crystal  method  d(Ru–C) at the transition state for the bond being cleaved [Å]  absolute value of the transition-state imaginary frequency, frozen slab [cm-1]  Bader charge on the adsorbate in the transition state (net) [e]  ΔZPE‡ (forward) [eV]
the reaction Ru(C2H5)Cp(CO)2* → RuCp(CO)2* + C2H5* on Ru(0001)  rev-vdW-DF2  2.49  304  -0.93  -0.12